Simulation summary

Compound & Space group & Case & Functional & Remark & Computed bandgap [eV] & lab value \\
\hline
Ag2O & R-3m & - & vdW-DF-cx & - & 0.00 & Ag2O (Pn-3m): band gap = 1.2 eV (300 K) \\
PdAu2F5 & C2/m & +1% uniaxial deformation along [100] & PBEsol+DMFT & - & 0.00 & - \\
SrY2S3 & P-3m1 & P3m1-type order, 33% pairs of dissimilar atoms & HSEsol & - & 0.00 & - \\
stannite Cu2ZnGeSe4 & I-42m & biaxially strained by +0.75% in the (110) plane & HSE06 & - & 0.83 & unstrained Cu2ZnGeSe4 (phase not stated): band gap = 1.57 eV (300 K, direct, average or recommended value) \\
Ag12In3Sn & P4/mmm & - & HSE06 & - & 0.00 & - \\
NaAgH2S2 & Pm & - & PBEsol & - & 1.58 & - \\
InSe & P63mc & - & RS-DDH & - & 1.16 & InSe (phase not stated): band gap = 1.32 eV (0 K) \\
InAlTeS2 & Cm & - & TASK & - & 1.37 & - \\
ordered Ga0.75Al0.25Te0.25Se0.75 & P3m1 & pressure: 1 GPa & HSE06+D3 & - & 1.43 & - \\
Ba3CaRu2Se9 & P-3m1 & - & HSE06 & - & 0.00 & - \\
TiTaFeCo & F-43m & -3% biaxial strain parallel to (001), zero out-of-plane strain & PBEsol+DMFT & - & 0.00 & - \\
ordered In0.5Al0.5S & R-3m & - & WC & - & 0.00 & - \\
C2H2N4O12 & P21/c & +2.4% biaxial strain in the (010) plane, other dimensions held & DD-RSH-CAM & - & 9.61 & - \\
ordered Sn1.5Si1.5Pb & P3m1 & pressure: 3 GPa & MS-B86bl & - & 0.00 & - \\
VNi5 & C2/m & fixed NbNi5 cell & PBEsol & - & 0.00 & - \\
ZrPt2S6 & C2/m & -0.5% uniaxial deformation along [010] & CAM-B3LYP & - & 4.69 & - \\
Sc3HfN4 & Cmmm & -3% uniaxial deformation along [001] & r2SCAN & - & 0.00 & - \\
ordered Hg0.5Zn0.5PbSe0.5Te1.5 & Pmm2 & - & B1WC & - & 0.87 & - \\
V4Re3 & I4/mmm & - & OFR2 & - & 0.00 & - \\
Ba5Ga5Sn & P-6m2 & - & HSEsol+SOC & - & 0.00 & - \\
rock-salt CdO & - & - & r2SCAN & doubtful: the gap is so narrow that the bands may be crossed or inverted & 0.04 & optical gap = 2.1 eV (mostly optical data, may exceed electronic gap) \\
Ta6InSn & Pm-3 & - & r2SCAN & - & 0.00 & - \\
Sn3Bi2Se3Te3 & C2/m & +1% biaxial strain in the (010) plane & HSE06 & - & 0.00 & - \\
Rb2KNb3O9 & P3m1 & pressure: 3 GPa & LDA & - & 1.96 & - \\
YAuZn4 & F-43m & fixed YRhZn4 cell & r2SCAN & - & 0.00 & - \\
ordered Sn0.75Si0.25O2 & C222 & - & HSE06 & - & 3.61 & - \\
CuAgGa2Se4 & C2 & - & PBEsol & doubtful: the gap is so narrow that the bands may be crossed or inverted & 0.12 & - \\
PdInSb4 & P4/mmm & - & vdW-DF2 & - & 0.00 & - \\
Nb3GaN & Cmcm & - & r²SCAN+SOC & - & 0.00 & - \\
tetragonal HfO2 & - & -1.6% uniaxial deformation along [110] & HSE06 & - & 6.33 & unstrained HfO2 (phase not stated): band gap = 5.68 eV \\
La2Cu2O5 & P42/m & - & HSE06 & - & 0.00 & - \\
ordered Hf1.5Zr0.5C & C2/m & - & r2SCAN & - & 0.00 & - \\